Computed values

Compound  Case  Functional  Remark  Result
Si–O bond cleavage in SiF3-OGa(OH)2(H2O) (gallium silicate cluster model) by OH⁻ in aqueous solution  plus 3 explicit H2O, etchant conc. 1 M, proceeding associatively  ωB97M-V/C-PCM//B3LYP-D4  this method missed its lab check; includes the metal's uptake of water; the metal may hold too few waters; forms with a further bridge, which can be much lower, were left out  G(reactant complex) − G(separated reactants) at 25 °C -82.1 kJ/mol; Gibbs free energy of the first transition state (Si-O bond formation) relative to the separated reactants at 25 °C -73.9 kJ/mol; G_rel of the 1st intermediate (adduct, T = 25 °C, referenced to separated reactants) -76.0 kJ/mol; free energy of the hydrogen-transfer transition state TS2 with respect to the isolated reactants at 25 °C -71.5 kJ/mol; ΔG(IM2) relative to isolated reactants (adduct, T = 25 °C) -83.8 kJ/mol; TS3 free energy referenced to the free reactants (H transfer, 25 °C) -81.7 kJ/mol
Ge-N scission by H3PO4 at an oxidized Ge nitride surface (aqueous, cluster model GeF3-NHGe(OH)3)  plus 3 explicit H2O, etchant conc. 1 M, proceeding associatively  r²SCAN-D4/SMD//B3LYP-D4  this method missed its lab check  G(reactant complex) − G(separated reactants) at 25 °C 14.9 kJ/mol; G_rel of the 1st intermediate (adduct, T = 25 °C, referenced to separated reactants) -43.8 kJ/mol; free energy of the hydrogen-transfer transition state TS2 with respect to the isolated reactants at 25 °C -25.4 kJ/mol; ΔG(IM2) relative to isolated reactants (adduct, T = 25 °C) -35.4 kJ/mol; G(INT3, adduct) − G(separated reactants) at 25 °C -85.5 kJ/mol; Gibbs free energy change at 25 °C from the separated reactants to transition state 4 (H-transfer step) -88.5 kJ/mol
aqueous cleavage of the Ti-N bond of Ti(OH)3-NHTi(OH)3 (a cluster model of the oxidised surface of a nitride of Ti) by NH2OH (by its O)  1 M etchant, 3 more waters treated explicitly, bond from the metal to the incoming group forms first  ωB97M-V/C-PCM//B3LYP-D4  this method missed its lab check; includes the metal's uptake of water; the metal may hold too few waters; forms with a further bridge, which can be much lower, were left out  G(reactant complex) − G(separated reactants) at 25 °C -33.7 kJ/mol; relative Gibbs energy of TS1 (Ti-O bond forming and H transfer, 25 °C, separated reactants taken as zero) -21.7 kJ/mol; G_rel of the intermediate after coordination of a new non-water ligand to the metal and before bond cleavage (25 °C, reference: separated reactants) -47.2 kJ/mol
cleavage of the Al–As bond by HCl in water for the AlCl2(H2O)-AsH2 cluster model of AlAs  via initial addition of the incoming ligand to the metal, 1 M etchant as a preformed complex, 3 added explicit waters  ωB97M-V/SMD//B3LYP-D4  this method missed its lab check; includes the metal's uptake of water; the metal may hold too few waters  G(reactant complex) − G(separated reactants) at 25 °C 3.5 kJ/mol; Gibbs free energy of the first transition state (H transfer) relative to the separated reactants at 25 °C 25.4 kJ/mol; Gibbs energy of the first intermediate relative to the separated reactants, with the bond whole and no new group other than water on the metal, 25 °C -83.8 kJ/mol; G_rel(TS2) at 25 °C (Al–Cl bond making, isolated reactants = 0) -36.3 kJ/mol; relative free energy of the bond-intact second intermediate bearing a new non-aqua ligand on the metal (25 °C, sum of isolated reactants set to zero) -68.2 kJ/mol; Gibbs free energy of the product complex relative to the separated reactants at 25 °C -87.6 kJ/mol